{"formula": "NbSi2", "sg": "P6422", "case": "(10-11) surface, outer planes as cut: Si/Si/Si/NbSi at depths of 0.0/0.1/0.7/1.2 Å", "xc": "r2SCAN+rVV10//rev-vdW-DF2", "remark": "not checked against measurements", "γ_surf (at mid-range chemical potentials) [J m-2]": 2.33}
{"formula": "one Fe atom on free-standing monolayer 1H-NbS2 with two S vacancies, one in each face and as close as they can be", "xc": "rev-vdW-DF2", "remark": "not checked against measurements; assumes that the spin changes freely", "Eb for penetration through the sheet, from the landing site [eV]": 1.64}
{"formula": "amorphous indium gallium zinc oxide with an atomic ratio of In:Ga:Zn = 2:1:1", "case": "Ga atom (bonded to 5 O; to 4 O without the defect; 2.41 Å from the defect) at an O vacancy holding two H (charge +2; as one H on metal and a hydroxyl; the missing O was bonded to 1 In, 1 Ga and 2 Zn; nearest metals In at 1.8 Å, Zn at 2.0 Å, Zn at 2.2 Å, Ga at 2.4 Å and Zn at 3.6 Å)", "xc": "HSE06 on r2SCAN geometries", "remark": "such values missed their lab check; a learned potential made the glass", "⁷¹Ga C_Q [MHz]": 18.0}
{"formula": "alpha-cristobalite SiO2(101) with 4.9 surface NH2 sites/nm²", "case": "MoCl5 adsorbed, at a gas pressure of 10 Pa, in a 1.63 nm² simulation cell", "xc": "transition-state theory on rev-vdW-DF2//r2SCAN+rVV10", "remark": "not checked against measurements; the slab has a lower form; the surface is metastable, as it has a lower form", "log10 θeq of the intact molecule at 250 °C, neglecting reactions": -1.4}
{"formula": "WOCl3* → WCl3* + O* on W(110)", "xc": "harmonic transition-state theory on rev-vdW-DF2", "remark": "this method missed its lab check on barriers; the saddle has no imaginary mode on a rigid slab; further bonds break past the saddle", "log10 of the rate constant of the forward reaction in s⁻¹ at 200 °C": 6.4, "log10 of the rate constant of the forward reaction in s⁻¹ at 300 °C": 7.5, "log10 of the rate constant of the forward reaction in s⁻¹ at 400 °C": 8.3, "common logarithm of the rate constant of the back reaction in s⁻¹ per site, at 300 °C and unit coverages": 4.0}
{"formula": "BHBr* → BH* + Br* on Mo(110)", "xc": "non-spin-polarized r2SCAN+rVV10//rev-vdW-DF2 in VASP", "remark": "the same calculation in rev-vdW-DF2 missed its lab check; these minima needn't be the lowest", "forward activation energy from the local minimum immediately preceding the transition state [eV]": 0.069, "intrinsic reverse barrier from the local minimum adjoining the transition state on the product side [eV]": 0.547}
{"formula": "otherwise H-terminated Ge(001)-(2×1)", "case": "reaction Ge2H6(g) → Ge2H5* + H* (dissociative adsorption) at the two atoms of one dimer (bare Ge and bare Ge), lateral cell area of 2.56 nm²", "xc": "transition-state theory on HSE06-D3(BJ)//r2SCAN+rVV10 with a ωB97M-V cluster correction", "remark": "r2SCAN+rVV10 missed its lab check on barriers", "log10 r (r in s⁻¹ per free site), from the gas phase at 1 Torr and 300 °C": 0.0, "log10 r (r in s⁻¹ per free site), from the gas phase at 1 Torr and 400 °C": 0.2, "log10 r (r in s⁻¹ per free site), from the gas phase at 1 Torr and 500 °C": 0.4, "lg(k/s⁻¹), adsorbed state → TS, at 300 °C": 5.7, "lg(k/s⁻¹), adsorbed state → TS, at 400 °C": 6.6, "lg(k/s⁻¹), adsorbed state → TS, at 500 °C": 7.4}
{"formula": "Co(CO)3(NO)* → Co(CO)2(NO)* + CO* on Al/Co-terminated CoAl(110)", "xc": "r2SCAN+rVV10//rev-vdW-DF2", "remark": "the same calculation in rev-vdW-DF2 missed its lab check; the slab's lower magnetic state isn't used", "activation energy (Ea) relative to the adsorbed reactant state [eV]": 0.08, "energy of the activated complex relative to the reactant in the gas phase [eV]": -3.12}
{"formula": "SiCH3(ads) on Ru(0001)", "xc": "r2SCAN+rVV10//rev-vdW-DF2", "remark": "the same calculation in rev-vdW-DF2 missed its lab check", "formation energy relative to CH4(g), SiH4(g) and H2(g) [eV]": -1.69}
{"formula": "reduced-density amorphous InGaZnO4 (ρ = 5.53 g cm⁻³)", "case": "H atom (neighbours In at 1.93 Å (which has 5 O), In at 2.04 Å (5 O); nearest O at 2.60 and 2.78 Å) at interstitial H (charge -1; as H on metal; nearest metals In at 1.9 Å, In at 2.0 Å, In at 3.6 Å, In at 3.7 Å and In at 3.7 Å)", "xc": "LAK on r2SCAN geometries", "remark": "such values missed their lab check, which had only other elements; a learned potential made the glass; usually not the lowest form at this charge; the sign means little, as η is near 1", "²H C_Q [MHz]": -0.030, "quadrupolar asymmetry parameter ηQ": 0.99}
{"formula": "amorphous oxide of In and Zn in the atomic ratio 1:5", "case": "Zn atom (bonded to 3 O and 1 H; to 4 O without the defect; 1.98 Å from the defect) at an O vacancy holding two H (charge +2; as one H on metal and a hydroxyl; the missing O was bonded to 1 In and 3 Zn; nearest metals Zn at 1.9 Å, Zn at 2.2 Å, In at 2.3 Å, Zn at 2.8 Å and Zn at 3.1 Å)", "xc": "r²SCAN", "remark": "not checked against measurements; a learned potential made the glass; without the cell's charged background, about 0.2 eV higher per unit of positive charge; with the core hole its sign may differ", "initial-state chemical shift of the Zn 1s binding energy from its mean in the defect-free film [eV]": 0.48, "initial-state zinc 1s core-electron binding energy minus that of the same atom without the defect [eV]": 0.75}
{"formula": "MgO in the rock-salt structure with Be occupying 2 of the 16 Mg sites in the cell", "case": "one quasi-random cell, (111) film at 0% biaxial strain, space group Cm, pseudocubic axes a ≤ b ≤ c", "xc": "GGA-PBEsol", "remark": "the same calculation in PBEsol on the r2SCAN+rVV10 structure missed its lab check", "optical dielectric constant ε_opt (E ∥ a)": 3.20, "high-frequency dielectric constant along b": 3.20, "optical permittivity ε∞ along c": 3.22}
{"formula": "H2O adsorbed on the Si-terminated TaSi2(10-12) surface", "xc": "detailed balance with unit sticking on rev-vdW-DF2", "remark": "this method missed its lab check on binding energies", "log10(k_des/s⁻¹) at 200 °C": 11.2, "log10(k_des/s⁻¹) at 300 °C": 11.8, "log10(k_des/s⁻¹) at 400 °C": 12.2}
{"formula": "ZrN", "sg": "Fm-3m", "case": "randomly placed Cl atoms on N sites, 5.8 per 100 lattice sites, or 12% of the N sites", "xc": "GGA-PBEsol", "typical Cl–Cl nearest-neighbor distance [Å]": 3.10, "typical nearest-neighbor distance from Cl to N [Å]": 3.17, "typical nearest-neighbor distance from Cl to Zr [Å]": 2.46, "typical N–N nearest-neighbor distance [Å]": 3.20, "typical nearest-neighbor distance from N to Zr [Å]": 2.21, "typical Zr–Zr nearest-neighbor distance [Å]": 3.08}
{"formula": "parkerite-type Bi2Rh3S2", "case": "DFT structure at the r2SCAN level, a axis longest and c shortest", "xc": "HSE06 + Boltzmann transport with a constant mean free path", "remark": "not checked against measurements", "[ρ(B) − ρ(0)]/ρ(0) (orbital, B ⊥ J, mean of three axes, Bλ = 100 T nm) [%]": 1.3, "[ρ(B) − ρ(0)]/ρ(0) (orbital, B ⊥ J, mean of three axes, Bλ = 1000 T nm) [%]": 44, "orbital Δρ∥/ρ0 averaged over three axes at Bℓ = 100 T·nm [%]": 0.60, "orbital Δρ∥/ρ0 averaged over three axes at Bℓ = 1000 T·nm [%]": 14}
{"formula": "amorphous indium gallium zinc oxide with an atomic ratio of In:Ga:Zn = 5:1:6", "case": "O atom (bonded to 1 In and 3 Zn at 1.97 to 2.19 Å), undefected host, quenched structure no. 2", "xc": "r2SCAN with semicore states", "remark": "such values missed their lab check; a learned potential made the glass", "¹⁷O quadrupolar coupling constant C_Q [MHz]": 2.78}